[ωB97M-V/C-PCM//B3LYP-D4] the aqueous cleavage of the Si-O bond of Si(OH)3-OSi(OH)2F (a cluster model of SiO2) by HF with H3O⁺, 3 further explicit waters, etchant at 1 mol/L, its parts already together, associative path (remark: this method missed its lab check; in ωB97M-V/SMD it lies below a neighboring minimum, so is no barrier from that side): Gibbs free energy of the second transition state (H transfer) relative to the separated reactants at 25 °C = 48.9 kJ mol⁻¹, G_rel of the 3rd TS (Si–O bond scission with H transfer, T = 25 °C, zero at isolated reactants) = 44.4 kJ mol⁻¹